Computed values

* gaseous SiMeF3, name: trifluoro(methyl)silane: G0W0@ωB97X-D3(BJ)//ωB97X-D3(BJ) (remark: not checked against measurements) binding energy of occupied level 8, counted from the highest, with levels of like energy grouped 20.1 eV, binding energy of occupied level 9, counted from the highest, with levels of like energy grouped 23.9 eV, binding energy of occupied level 10, counted from the highest, with levels of like energy grouped 37.7 eV, binding energy of occupied level 11, counted from the highest, with levels of like energy grouped 38.5 eV
* gaseous GaH3(C2H4), name: (ethylene)trihydridogallium: G0W0@ωB97X-D3(BJ)//ωB97X-D3(BJ) (remark: not checked against measurements) binding energy of occupied level 8, counted from the highest, with levels of like energy grouped 25.5 eV, binding energy of occupied level 9, counted from the highest, with levels of like energy grouped 25.7 eV
* gaseous C3H8, name: propane: G0W0@ωB97X-D3(BJ)//ωB97X-D3(BJ) (remark: not checked against measurements) binding energy of occupied level 8, counted from the highest, with levels of like energy grouped 22.4 eV, binding energy of occupied level 9, counted from the highest, with levels of like energy grouped 25.1 eV
* gaseous AlCpCl2, name: dichloro(cyclopentadienyl)aluminium: G0W0@ωB97X-D3(BJ)//ωB97X-D3(BJ) (remark: not checked against measurements) binding energy of occupied level 8, counted from the highest, with levels of like energy grouped 13.6 eV, binding energy of occupied level 9, counted from the highest, with levels of like energy grouped 14.1 eV, binding energy of occupied level 10, counted from the highest, with levels of like energy grouped 14.8 eV, binding energy of occupied level 11, counted from the highest, with levels of like energy grouped 15.7 eV, binding energy of occupied level 12, counted from the highest, with levels of like energy grouped 18.5 eV, binding energy of occupied level 13, counted from the highest, with levels of like energy grouped 18.9 eV